YCrWO₆ (space group P3̄1c) / r2SCAN with spin–orbit coupling / magnetocrystalline anisotropy constant 0.0038 MJ/m³ / E_MCA 0.0026 meV per magnetic atom
CrRh₄ZnGa₂ (space group P4/mmm) / r2SCAN with spin–orbit coupling / magnetocrystalline anisotropy constant 0.30 MJ/m³ / E_MCA 0.20 meV per magnetic atom
Co₅Ni₆Pd (space group Cmmm) / r2SCAN with spin–orbit coupling / magnetocrystalline anisotropy constant 0.19 MJ/m³ / E_MCA 0.014 meV per magnetic atom / anisotropy field 0.37 T / κ (magnetic hardness) 0.38 / theoretical maximum energy product 266 kJ/m³
BaMn(CO₃)₂ (space group R3̄) / r2SCAN with spin–orbit coupling / magnetocrystalline anisotropy constant 0.020 MJ/m³ / E_MCA 0.016 meV per magnetic atom
La₂TiZnAs₂O₂ (space group P4̄m2) / r2SCAN with spin–orbit coupling / magnetocrystalline anisotropy constant 0.047 MJ/m³ / E_MCA 0.045 meV per magnetic atom
ZrMn₆Sn₄Ge₂ (space group P6/mmm) / r2SCAN with spin–orbit coupling / magnetocrystalline anisotropy constant -0.17 MJ/m³ / E_MCA -0.040 meV per magnetic atom
Ca2MnO4 (space group Cmce) / r2SCAN with spin–orbit coupling / magnetocrystalline anisotropy constant 0.086 MJ/m³ / E_MCA 0.043 meV per magnetic atom
Co₄Ni₂Rh₃ (space group C2/m) / r2SCAN with spin–orbit coupling / magnetocrystalline anisotropy constant 0.31 MJ/m³ / E_MCA 0.035 meV per magnetic atom / anisotropy field 0.60 T / κ (magnetic hardness) 0.48 / theoretical maximum energy product 334 kJ/m³
ZrCoGe (space group Pnma) / r2SCAN with spin–orbit coupling / magnetocrystalline anisotropy constant 0.41 MJ/m³ / E_MCA 0.12 meV per magnetic atom
Y₂Co₂Cu (space group Immm) / r2SCAN with spin–orbit coupling / magnetocrystalline anisotropy constant 0.067 MJ/m³ / E_MCA 0.019 meV per magnetic atom
FeNi₃ (space group Cmmm) / r2SCAN with spin–orbit coupling / magnetocrystalline anisotropy constant 0.061 MJ/m³ / E_MCA 0.0041 meV per magnetic atom; vs lab value: FeNi3 (Pm-3m): magnetic anisotropy constant -0.0025 MJ/m³ (slowly cooled, ordered)
Fe2TeO6 (space group P42/mnm) / r2SCAN with spin–orbit coupling / magnetocrystalline anisotropy constant 0.47 MJ/m³ / E_MCA 0.14 meV per magnetic atom
Y₂MnNi₄Ge₃ (space group P4̄m2) / r2SCAN with spin–orbit coupling / magnetocrystalline anisotropy constant 0.046 MJ/m³ / E_MCA 0.045 meV per magnetic atom
Sc₆Co₅Zn (space group Immm) / r2SCAN with spin–orbit coupling / magnetocrystalline anisotropy constant 0.025 MJ/m³ / E_MCA 0.0061 meV per magnetic atom
RhPt₅ (space group C2/m) / r2SCAN with spin–orbit coupling / magnetocrystalline anisotropy constant 3.40 MJ/m³ / E_MCA 1.9 meV per magnetic atom / anisotropy field 22 T / κ (magnetic hardness) 5.21 / theoretical maximum energy product 31 kJ/m³
LaCoGaN (space group P4/nmm) / r2SCAN with spin–orbit coupling / magnetocrystalline anisotropy constant 0.052 MJ/m³ / E_MCA 0.021 meV per magnetic atom
GdLu(PO4)2 (space group I-4m2) / r2SCAN with spin–orbit coupling / magnetocrystalline anisotropy constant 0.049 MJ/m³ / E_MCA 0.044 meV per magnetic atom
CoPt₃ (space group Pmmm) / r2SCAN with spin–orbit coupling / magnetocrystalline anisotropy constant 3.17 MJ/m³ / E_MCA 1.1 meV per magnetic atom / anisotropy field 13 T / κ (magnetic hardness) 3.19 / theoretical maximum energy product 78 kJ/m³; vs lab value: Co0.25Pt0.75 (alloy, disordered fcc, Fm-3m): magnetic anisotropy constant 0.25 MJ/m³ (perpendicular anisotropy energy, (111)-textured 200 Å-class film grown at 200 °C on Pt underlayer)
NaFeF6 (space group P42nm) / r2SCAN with spin–orbit coupling / magnetocrystalline anisotropy constant -0.0071 MJ/m³ / E_MCA -0.0051 meV per magnetic atom
Ag₂Cr₂PS₆ (space group C2/m) / r2SCAN with spin–orbit coupling / magnetocrystalline anisotropy constant 0.017 MJ/m³
HfCo₂RuB (space group P4/mmm) / r2SCAN with spin–orbit coupling / magnetocrystalline anisotropy constant 0.075 MJ/m³ / E_MCA 0.014 meV per magnetic atom
Y₂MnPd₉ (space group P4/mmm) / r2SCAN with spin–orbit coupling / magnetocrystalline anisotropy constant -0.053 MJ/m³ / E_MCA -0.065 meV per magnetic atom
V₅CrAl₂ (space group I4/mmm) / r2SCAN with spin–orbit coupling / magnetocrystalline anisotropy constant -0.30 MJ/m³ / E_MCA -0.050 meV per magnetic atom
Mn₃Pt₁₂Al (space group P4/mmm) / r2SCAN with spin–orbit coupling / magnetocrystalline anisotropy constant 0.078 MJ/m³ / E_MCA 0.039 meV per magnetic atom
MnPt₅Se (space group P4/mmm) / r2SCAN with spin–orbit coupling / magnetocrystalline anisotropy constant -0.58 MJ/m³ / E_MCA -0.41 meV per magnetic atom
RbMnZrF₇ (space group Cmcm) / r2SCAN with spin–orbit coupling / magnetocrystalline anisotropy constant 0.0091 MJ/m³ / E_MCA 0.0086 meV per magnetic atom
FeNi₁₂Zn₃ (space group P4/mmm) / r2SCAN with spin–orbit coupling / magnetocrystalline anisotropy constant -0.15 MJ/m³ / E_MCA -0.013 meV per magnetic atom
Y₂Co₃ZnGe₄ (space group P4̄m2) / r2SCAN with spin–orbit coupling / magnetocrystalline anisotropy constant -0.13 MJ/m³ / E_MCA -0.14 meV per magnetic atom
HfFeAl (space group P6̄2m) / r2SCAN with spin–orbit coupling / magnetocrystalline anisotropy constant 1.79 MJ/m³ / E_MCA 0.53 meV per magnetic atom
VCr₃As₄ (space group P2/m) / r2SCAN with spin–orbit coupling / magnetocrystalline anisotropy constant 0.042 MJ/m³ / E_MCA 0.0089 meV per magnetic atom
FeOF (space group Pmmn) / r2SCAN with spin–orbit coupling / magnetocrystalline anisotropy constant 0.65 MJ/m³ / E_MCA 0.13 meV per magnetic atom
Co₄Ni₇Cu (space group P3̄m1) / r2SCAN with spin–orbit coupling / magnetocrystalline anisotropy constant 0.86 MJ/m³ / E_MCA 0.062 meV per magnetic atom / anisotropy field 1.9 T / κ (magnetic hardness) 0.93 / theoretical maximum energy product 248 kJ/m³